| Formula | Space group | Case | Theory | Remark | Surface energy per unit area [J/m2] |
|---|---|---|---|---|---|
| YAu3(001) surface | Pmmn | - | r2SCAN | - | 1.0 |
| ScO | Fm-3m | (100) surface | r2SCAN | - | 1.1 |
| Lu2ZnSe4(210) surface | Fd-3m | - | r2SCAN | - | 0.7 |
| InHf2AsTe2(0001) surface | P-3m1 | - | r²SCAN+rVV10 | - | 0.2 |
| Cu6Ge(10-14) surface | R-3m | - | r2SCAN | - | 1.4 |
| NbNi6Al | P63/mmc | (20-21) surface, no spin | r2SCAN | - | 2.5 |
| Sr2CaNiCu2 | Cmcm | (041) surface, no spin | r2SCAN | - | 0.5 |
| Ta6WFe6(11-26) surface | R-3m | - | r2SCAN | - | 3.0 |
| Ta2V2C3(101) surface | C2/m | - | r2SCAN | - | 2.3 |
| MnAu5In(31-1) surface | Cm | - | r2SCAN | - | 1.0 |
| Fe4Sb5Te3 | P1 | (001) surface | r2SCAN | - | 0.6 |
| Na7Li | P4/nmm | (110) surface | r2SCAN | - | 0.2 |
| BeSiP2(110) surface | Pna2_1 | - | r²SCAN+rVV10 | may be polar | 1.3 |
| Sc2SnO5(110) surface | Pnnm | - | r2SCAN | - | 0.8 |
| Cs2K(111) surface | P4_2/mnm | - | r2SCAN | - | 0.1 |
| Ba2YCu4O8 (Y124) | - | (021)-oriented surface | r2SCAN | - | 0.9 |
| LiBaAl3N4 | Cm | (20-1) surface | r²SCAN+rVV10 | may be polar | 1.3 |
| Na2Ca11Mg21Pt2O36 | Cm | (110) surface | r2SCAN | may be polar | 1.9 |
| WC-type HfS(20-21) surface | - | - | r²SCAN+rVV10 | - | 2.1 |
| Li2InTe2 | P-3m1 | (20-21) surface | r2SCAN | - | 0.2 |
| TlPt2Se3 | P-3m1 | (0001) surface | r2SCAN | - | 0.1 |
| TaW2Co2NiB3(140) surface | Amm2 | - | r2SCAN | - | 3.2 |
| La3CuO(001) surface | Cmcm | - | r2SCAN | - | 0.8 |
| Ag24PdS7Br8(10-1) surface | P-1 | - | r2SCAN | perhaps lowered by a distortion | 0.1 |
| La3NiInS7(10-10) surface | P6_3 | - | r2SCAN | - | 0.6 |
| Nb3WIr2Pt6(131) surface | C2 | - | r2SCAN | - | 2.4 |
| Hf6Cd4Tl2N3(0001) surface | P-3m1 | - | r2SCAN | - | 0.2 |
| Tm3Rh2Ge2(012) surface | Pbcm | - | r2SCAN | - | 1.4 |
| ScReC2 | P63/mmc | (11-28) surface | r2SCAN | - | 2.5 |
| KCu15InGa8Al7Te32(01-1) surface | P1 | - | r2SCAN | may be polar | 0.3 |
| BiIn2O3F3(001) surface | P2_12_12 | - | r²SCAN+rVV10 | - | 0.4 |
| Sr3Pt2(10-10) surface | R-3 | - | r²SCAN+rVV10 | - | 0.8 |